Computed values

- TaTiCN in R3m: SevenNet-0 (machine-learned potential) E_form -1.16 eV per atom
- RuNiAl2 in P4/mmm, (001) biaxial strain, ε = +3%: GGA-PBE unit cell dimension a 3.092 Å, c 5.615 Å, theoretical density 6.611 g cm⁻³, average nearest-neighbour interatomic distance 2.595 Å, shortest Al nearest-neighbour distance 2.592 Å, maximum first-shell Al–neighbour separation r_max 3.092 Å
- KAlF4 in I-4m2: GGA-PBEsol E_form -3.21 eV per atom
- AuBr in P42/ncm: MACE-MPA-0 (machine-learned potential) (remark: doubtful: it includes the strain energy of another functional's geometry) ΔE relative to I41/amd -13.42 meV atom⁻¹
- ordered SnS0.5Se0.25Te0.25 in Pmm2: TASK (remark: doubtful) harmonic average of the effective mass of holes over crystal directions 0.169 mₑ
- LaY3O6 in Cm: LDA calculated direct band gap 4.113 eV
- CdHgTe2 in P-6m2: LDA (remark: doubtful: it relaxed to a cell whose proportions differ from the given one's by over 8%) average volume per atom 32.5 Å³/atom
- Sr13Co2Al12 in C2/m: GGA-PBE magnetic moment per atom 0.05 μ_B/atom
- MgSi2 in P-3m1: GGA-PBE average volume per atom 19.4 Å³/atom
- LaPd2As2 in I4/mmm: AM05 DOS within ~0.2 eV of E_F 0.320 states/eV per atom
- ordered AlP0.4As0.6 in I-4m2, uniaxial strain ∥ [100]: -1%: GGA-PBEsol total (electronic + ionic) dielectric constant 11.1
- TiMo3N4 in P-6m2, uniaxial strain ∥ [11-20]: -1.6%: MACE-MPA-0 (machine-learned potential) average volume per atom 9.9 Å³/atom
- Mn3Ge in Pm-3m: LDA (VWN) magnetic moment per atom 1.27 μ_B/atom; vs lab value: Mn3Ge (D0_22, I4/mmm): saturation moment per atom = 0.23 μB (298 K, composition Mn3.4Ge)
- Ti3Cr3Al2C4 in P-3m1: SevenNet-l3i5 (machine-learned potential) bulk modulus B_0 185 GPa
- ordered SnSe0.25Te0.75 in P4/mmm, (001) biaxial strain, ε = -1.5%: GGA-PBEsol relative change in the (001) interplanar spacing 0.145 %
- YScAlN3 in P3m1: HSE calculated direct band gap 2.531 eV
- HfSiTe in P4/nmm: r²SCAN DOS within ~0.2 eV of E_F 0.140 states/eV per atom
- Na2FeCdAs2 in P-4m2, spins antiparallel between neighbouring (100) planes: GGA-PBEsol theoretical density 4.871 g cm⁻³, average nearest-neighbour interatomic distance 2.757 Å
- ScSi2TaO8 in I-4m2, -0.75% biaxial strain in the (110) plane: GGA-PBEsol (remark: without LO-TO splitting) top zone-centre optical mode 1042 cm⁻¹
- ZrNbO4 in Pmmn: revTPSS (remark: doubtful) DOS within ~0.4 eV of E_F 0.501 states/eV per atom
- WAl in Cmmm: revTPSS calculated electronic band gap 0.00 eV
- 8H-ZnS in P63mc: GLLB-SC calculated direct band gap 3.473 eV; vs lab value: band gap = 3.83 eV (8H)
- SiC4 in R3m: MEAM (force field) average volume per atom 7.1 Å³/atom
- Sc2O2S in I4/mmm: GGA-PBE (remark: doubtful: the cell is unstable against strain in DFT) second-order elastic constant C11 233.9 GPa, second-order elastic constant C12 59.22 GPa, second-order elastic constant C13 36.29 GPa, second-order elastic constant C33 190.8 GPa, second-order elastic constant C44 -13.91 GPa
- B1 ScS: GGA-PBE bulk modulus B_0 100 GPa
- ordered In0.5Ga0.5Se0.25Te0.75 in Fmm2, (100) biaxial strain, ε = +3%: GGA-PBE m_e* 0.18 mₑ
- KLiSnN2 in P-4m2, (100) biaxial strain, ε = +1%: PET-OMat-S (machine-learned potential) average volume per atom 17.9 Å³/atom
- HfZrCl8 in P2, +1% biaxial strain in the (001) plane: PBE+D3(BJ) average volume per atom 27.9 Å³/atom
- Si7Ge3Sn4 in R3m, at 1.5 GPa: GGA-PBE (remark: doubtful) DOS within ~0.4 eV of E_F 0.123 states/eV per atom
- V2NbN3 in P-6, (0001) biaxial strain, ε = +1.5%: PET-OMAD-S (machine-learned potential) ΔE vs. the undeformed cell 8.177 meV atom⁻¹, average in-plane normal stress (+ tensile, − compressive) 8.776 GPa
- ordered CrZr0.5Ti0.5N2 in Pmm2, uniaxial strain ∥ [010]: +0.5%: GGA-PBE magnetic moment per atom 0.54 μ_B/atom
- Li2Pd3SSe8 in R-3m: LDA DOS within ~0.4 eV of E_F 0.451 states/eV per atom